Computed values

| Compound | Space group | Case | expt. | Method | Remark | Result |
|---|---|---|---|---|---|---|
| SrHg2In2 | I4/mmm | - | - | SCAN+rVV10 | - | theoretical band gap 0.00 eV |
| Bi$_2$SSeI$_2$ | - | point defect Br$_{\mathrm{I}}$ (site 2 of 2) in a sheet, 1 in 12 | - | PBEsol | - | substitution energy -0.27 eV |
| tetragonal La$_2$PdCu$_3$Ge$_4$ | P$\bar{4}$m2 | point defect v$_{\mathrm{Ge}}$ (q = 0) (site 2 of 3), 30-atom cell | - | HISS | - | average DOS within approximately ±0.4 eV of the Fermi level 0.338 states/eV per atom |
| cubic Zr$_4$Co$_7$Ge$_6$ | Im$\bar{3}$m | point defect Ni$_{\mathrm{Ge}}$, 1 in 12 | - | PBEsol | - | substitution energy 1.63 eV |
| orthorhombic Ca$_2$GaSi | Amm2 | - | - | PBEsol | - | average volume per atom 24.3 Å³/atom |
| rhombohedral Ga$_2$Al$_5$N$_7$ | R3m | - | - | MACE-MPA-0+D3(BJ) (machine-learned potential) | - | elastic stiffness c44 97.76 GPa; VRH Poisson's ratio 0.260; theoretical Vickers hardness (H$_v$, empirical model) 16.97 GPa |
| trigonal Ti$_2$TaMo$_3$ | P3m1 | - | - | HSE06 | - | average DOS within approximately ±0.2 eV of the Fermi level 0.721 states/eV per atom |
| 1T-platinum(IV) selenide | P$\bar{3}$m1 | point defect Ti$_{\mathrm{Pt}}$, 1 in 9 | - | r²SCAN+rVV10 | - | average DOS within approximately ±0.4 eV of the Fermi level 0.178 states/eV per atom |
| rhombohedral Sr$_2$CuSi | R3m | point defect H$_{\mathrm{i}}$ (q = 0), 28-atom cell | - | optB88-vdW | - | average DOS within approximately ±0.4 eV of the Fermi level 0.587 states/eV per atom |
| cubic ScAgZn$_2$ | F$\bar{4}$3m | point defect Pd$_{\mathrm{Ag}}$, 1 in 8 | - | r²SCAN+SOC | doubtful: it includes the strain energy of another functional's geometry | substitution energy -1.04 eV |
| rhombohedral Y$_4$Zn$_3$Sn | R$\bar{3}$m | - | - | WC | - | average DOS within approximately ±0.4 eV of the Fermi level 0.697 states/eV per atom |
| hcp gold | P6$_3$/mmc | (11$\bar{2}$0)-oriented surface, 5.7 Å film | Au (fcc, Fm-3m): mean surface energy = 1.4 J/m² (solid surface tension) | PET-OMat-S (machine-learned potential) | - | surface energy σ 0.80 J m-2 |
| PdNiCu | I4mm | (110) surface, 9.4 Å film | - | r2SCAN | - | magnetic moment per atom 0.34 μ_B/atom |
| cubic ScNbCo$_4$ | F$\bar{4}$3m | - | - | SOGGA11 | - | average DOS within approximately ±0.4 eV of the Fermi level 1.323 states/eV per atom |
| tetragonal TaSiTe | P4/nmm | point defect v$_{\mathrm{Si}}$ (q = 0), 24-atom cell, from the pure elements | - | r²SCAN+rVV10 | - | E$_f$ 2.89 eV |
| monoclinic BaCuBiSe$_3$ | P2$_1$/m | (010)-oriented surface, 10.4 Å film | - | N12 | - | ionization potential (IP) 3.91 eV |